First-principles data

Crystal & Space group & Theory & Mean distance between the sulfur site and the 4 closest atoms [Å] \\
\hline
monoclinic CdHgZn$_2$S$_4$ & Pm & PBEsol & 2.431 \\
monoclinic Mg$_4$Zn$_3$CdS$_8$ & C2 & HSE06 & 2.426 \\
Cs2KHS2O8 & C2/m & HSE06 & 1.481 \\
monoclinic FeS$_2$I & C2/m & PBEsol & 2.362 \\